Simulation summary

With r2SCAN+rVV10, we obtain for triclinic NbP<sub>2</sub>Se<sub>6</sub> (P1) an effective mass m<sub>n</sub>* for electrons 13° away from the a axis of 1.1 mₑ, an effective mass of electrons at an angle of 9° to [01−1] of 1.4 mₑ and an effective mass of electrons at an angle of 13° to [1−1−1] of 5.3 mₑ.

With DFT (r2SCAN), we obtain for triclinic LiSrP<sub>3</sub>O<sub>9</sub> (P-1) an effective mass m<sub>n</sub>* for electrons 6° away from the a axis of 0.50 mₑ, an effective mass of electrons at an angle of 26° to [1−1−1] of 0.52 mₑ and an effective mass of electrons at an angle of 21° to [01−1] of 0.61 mₑ.

Calculations on trigonal Tl<sub>2</sub>MnTeO<sub>6</sub> (P-31c) with r2SCAN+U+rVV10 yield an electron effective mass in the ab plane of 1.4 mₑ and an electron effective mass along [001] of 1.8 mₑ.

Calculations on rhombohedral NaH<sub>3</sub>F<sub>4</sub> (R-3c) with DFT (r2SCAN) yield an electron effective mass in the ab plane of 0.58 mₑ and an electron effective mass along [001] of 0.64 mₑ.

With r2SCAN+rVV10, we obtain for monoclinic C<sub>15</sub>H<sub>14</sub>BrN (Cc) an electron mass parallel to the b-axis of 18 mₑ and an effective mass of electrons at an angle of 4° to [101] of 19 mₑ.

With r2SCAN+rVV10, we obtain for monoclinic C<sub>9</sub>H<sub>7</sub>NO<sub>2</sub> (P2<sub>1</sub>) a conduction-band effective mass along a of 2.0 mₑ and an electron mass parallel to the b-axis of 13 mₑ.

Calculations on triclinic vanadium oxydifluoride (P1) with r2SCAN+U yield an effective mass of electrons at an angle of 14° to [1−10] of 7.5 mₑ and an electron effective mass at 13° from c* of 12 mₑ.

With DFT (r2SCAN), we obtain for triclinic gadolinium zirconium oxide (Gd<sub>4</sub>Zr<sub>3</sub>O<sub>12</sub>) (P-1) a m<sub>e</sub>* at 3° from b of 3.8 mₑ, a m<sub>e</sub>* (15° from [001]) of 11 mₑ and a conduction-band effective mass 9° off the bc-plane normal of 42 mₑ.

With r2SCAN+U+rVV10, we obtain for monoclinic thallium iron bromide (TlFe<sub>2</sub>Br<sub>8</sub>) (C2/m) an effective mass of electrons at an angle of 2° to [10−1] of 3.5 mₑ, an electron effective mass at 26° from c* of 7.2 mₑ and an electron mass parallel to the b-axis of 10 mₑ.

Calculations on triclinic C<sub>14</sub>H<sub>13</sub>Cl<sub>2</sub>NO<sub>2</sub>S (P-1) with r2SCAN+rVV10 yield a conduction-band effective mass 10° off the bc-plane normal of 2.6 mₑ, an effective mass of electrons at an angle of 12° to [011] of 6.5 mₑ and an effective mass of electrons at an angle of 8° to [01−1] of 21 mₑ.

With r2SCAN+rVV10, we obtain for hexagonal WMoTe<sub>3</sub>Se (P-6m2) an electron effective mass in the ab plane of 0.31 mₑ.

Calculations on orthorhombic yttrium bismuth ruthenium oxide (YBiRu<sub>2</sub>O<sub>7</sub>) (Imma) with DFT (r2SCAN) yield an electron effective mass along [001] of 1.5 mₑ, a conduction-band effective mass along a of 2.6 mₑ and an electron mass parallel to the b-axis of 3.5 mₑ.

Calculations on monoclinic Pb<sub>2</sub>Cd<sub>3</sub>(SeO<sub>3</sub>)<sub>4</sub>I<sub>2</sub> (P2/c) with DFT (r2SCAN) yield an electron mass parallel to the b-axis of 0.39 mₑ, a m<sub>e</sub>* (3° from [001]) of 0.56 mₑ and a conduction-band effective mass 3° off the bc-plane normal of 0.83 mₑ.

With r2SCAN+rVV10, we obtain for Sr3SnCl8 (I4/mmm) an electron effective mass in the ab plane of 0.75 mₑ and an electron effective mass along [001] of 12 mₑ.

With DFT (r2SCAN), we obtain for tetragonal KNaSmNbO<sub>5</sub> (P4/nmm) an electron effective mass in the ab plane of 0.78 mₑ and an electron effective mass along [001] of 1.1 mₑ.

With r2SCAN+U, we obtain for monoclinic manganese chromium oxide (Mn<sub>5</sub>Cr<sub>3</sub>O<sub>16</sub>) (Cm) an electron mass parallel to the b-axis of 2.7 mₑ, an electron effective mass at 19° from c* of 4.1 mₑ and an effective mass m<sub>n</sub>* for electrons 19° away from the a axis of 5.4 mₑ.

With r2SCAN+rVV10, we obtain for tetragonal CsNa<sub>2</sub>PS<sub>4</sub> (I-42m) an electron effective mass in the ab plane of 0.94 mₑ and an electron effective mass along [001] of 0.56 mₑ.

Calculations on tetragonal magnesium indium aluminum selenide (MgInAlSe<sub>4</sub>) (I-4) with r2SCAN+rVV10 yield an electron effective mass in the ab plane of 0.22 mₑ and an electron effective mass along [001] of 0.33 mₑ.

With DFT (r2SCAN), we obtain for monoclinic lanthanum yttrium oxide (La<sub>11</sub>Y<sub>5</sub>O<sub>24</sub>) (C2) an effective mass of electrons at an angle of 21° to [101] of 0.70 mₑ and an effective mass of electrons in the plane perpendicular to that direction of 0.68 mₑ.

Calculations on rhombohedral magnesium indium gallium oxide (MgInGaO<sub>4</sub>) (R3m) with DFT (r2SCAN) yield an electron effective mass in the ab plane of 0.28 mₑ and an electron effective mass along [001] of 0.29 mₑ.

With DFT (r2SCAN), we obtain for trigonal potassium thallium chromium oxide (KTl<sub>3</sub>Cr<sub>2</sub>O<sub>8</sub>) (P-3m1) an electron effective mass in the ab plane of 1.4 mₑ and an electron effective mass along [001] of 3.0 mₑ.

With DFT (r2SCAN), we obtain for Ta2GdK2RbO8 (P-3m1) an electron effective mass in the ab plane of 0.49 mₑ and an electron effective mass along [001] of 0.67 mₑ.

Calculations on alpha-Cu2P2O7 (C2/c) with DFT (r2SCAN) yield an electron mass parallel to the b-axis of 4.8 mₑ and an electron effective mass at 26° from c* of 13 mₑ.

Calculations on monoclinic thallium lead lanthanum selenide (TlPb<sub>2</sub>LaSe<sub>4</sub>) (P2/m) with r2SCAN+rVV10 yield an electron mass parallel to the b-axis of 0.27 mₑ, an effective mass of electrons at an angle of 9° to [101] of 0.65 mₑ and an effective mass of electrons at an angle of 10° to [10−1] of 2.9 mₑ.

Calculations on LuBiCl6 (C2) with r2SCAN+rVV10 yield an electron mass parallel to the b-axis of 3.0 mₑ, a conduction-band effective mass along a of 3.5 mₑ and a m<sub>e</sub>* (⊥ ab) of 19 mₑ.

Calculations on Y3CrSe6 (Pnnm) with DFT (r2SCAN) yield an electron effective mass along [001] of 0.30 mₑ, a conduction-band effective mass along a of 0.59 mₑ and an electron mass parallel to the b-axis of 0.60 mₑ.

Calculations on monoclinic Ba<sub>3</sub>Mn<sub>2</sub>V<sub>4</sub>O<sub>14</sub>F<sub>2</sub> (C2/m) with r2SCAN+U yield an electron mass parallel to the b-axis of 3.0 mₑ, an effective mass of electrons at an angle of 11° to [10−1] of 12 mₑ and an effective mass of electrons at an angle of 12° to [101] of 22 mₑ.

With r2SCAN+rVV10, we obtain for monoclinic Cs<sub>2</sub>CdPH (P2<sub>1</sub>/m) an electron mass parallel to the b-axis of 0.47 mₑ, an electron effective mass at 18° from c* of 0.62 mₑ and an effective mass m<sub>n</sub>* for electrons 18° away from the a axis of 1.0 mₑ.

Calculations on orthorhombic vanadium pentoxide (Pbam) with DFT (r2SCAN) yield an electron effective mass along [001] of 0.63 mₑ, an electron mass parallel to the b-axis of 1.3 mₑ and a conduction-band effective mass along a of 4.4 mₑ.

Calculations on monoclinic La<sub>2</sub>NiGeO<sub>6</sub> (P2<sub>1</sub>/c) with r2SCAN+U yield a m<sub>e</sub>* (⊥ ab) of 1.6 mₑ, a conduction-band effective mass along a of 2.9 mₑ and an electron mass parallel to the b-axis of 2.9 mₑ.

With r2SCAN+rVV10, we obtain for monoclinic Cs<sub>4</sub>(O<sub>2</sub>)F<sub>3</sub> (C2/c) a conduction-band effective mass 8° off the bc-plane normal of 9.9 mₑ.

With r2SCAN+U, we obtain for orthorhombic potassium titanium fluoride (K<sub>2</sub>TiF<sub>5</sub>) (Pnma) an electron mass parallel to the b-axis of 8.0 mₑ.